## InAl₃As₄ [P4̄3m, no. 215], germanium substituting for aluminum (Ge_{Al}), alloy with an ordered atomic arrangement
HSE06 results
remark: this method missed its lab check on levels
zero phonon line (hole capture at charge 0): 1.69 eV
relaxation energy (hole capture at charge 0): 0.22 eV
mean phonon energy (hole capture at charge 0): 28 meV
lower bound on the Huang Rhys factor (hole capture at charge 0): 7.8
classical barrier to nonradiative capture (hole capture at charge 0): 2.48 eV
emission peak if radiative (hole capture at charge 0): 1.47 eV

## InAlP₂ [P4̄m2, no. 115], chlorine in an interstitial position (Clᵢ)
r²SCAN with HSE06 band edges results
remark: a lower state may be missing; a charge may not be stable
zero phonon line (hole capture at charge -1): 1.44 eV
relaxation energy (hole capture at charge -1): 1.05 eV